PET-OMat-S (machine-learned potential) gives the (11-20) surface of LaI in P63/mmc (4.0 Å film) a specific surface energy of 0.49 J m-2.
PET-OMat-S (machine-learned potential) predicts that a (110) slab of CrIrCoPb intermetallic in F-43m, no. 216 (6.7 Å thick) has a specific surface energy of 0.97 J m-2.
DFT (r2SCAN) predicts that a (110) slab of hafnium disulfide in I-42d, no. 122 (7.8 Å thick) (remark: doubtful: it includes the strain energy of another functional's geometry) has a specific surface energy of -0.04 J m-2.
DFT (PBEsol) predicts that a (001) slab of Li<sub>4</sub>NF in I4<sub>1</sub>/a, no. 88 (4.9 Å thick) has a specific surface energy of 0.76 J m-2.
DFT (PBE) predicts that a (11-20) slab of tin cadmium telluride (SnCdTe<sub>2</sub>) in R-3m, no. 166 (8.9 Å thick) has a specific surface energy of 0.16 J m-2.
Experiment gives the (110) surface of GaP (F-43m) a surface energy of 1.5 J/m² (single crystal, (110) face, indentation bend fracture). PET-OMAD-S (machine-learned potential) gives a (110) slab of zincblende gallium phosphide in F-43m, no. 216 (5.8 Å thick) a specific surface energy of 0.92 J m-2.
WC predicts that a (11-20) slab of tantalum niobium carbide (TaNbC) in P3m1, no. 156 (9.3 Å thick) (remark: doubtful: it includes the strain energy of another functional's geometry) has a specific surface energy of 3.51 J m-2.
DFT (r2SCAN) predicts that a (11-20) slab of scandium aluminate in R3c, no. 161 (7.6 Å thick) has a specific surface energy of 1.70 J m-2.
DFT (PBEsol) gives a (010) slab of double perovskite MgLa<sub>2</sub>TiO<sub>6</sub> (8.4 Å thick) a specific surface energy of 1.18 J m-2.
PET-MAD-S 1.6 (machine-learned potential) gives the (11-20) surface of WC-type NbN in P-6m2 (8.8 Å film) a specific surface energy of 3.31 J m-2.
DFT (PBE) gives a (100) slab of indium aluminum arsenide (In<sub>2</sub>AlAs<sub>3</sub>) in I-4m2, no. 119 (8.5 Å thick) a specific surface energy of 0.52 J m-2.
SevenNet-0 (machine-learned potential) predicts that a (10-10) slab of Hf<sub>2</sub>CN in P-3m1, no. 164 (11.0 Å thick) has a specific surface energy of 2.01 J m-2.